Simulation summary

Rb2NaAgTiSe4 (C222, #21) by LDA -> average volume per atom 28.8 Å³ per atom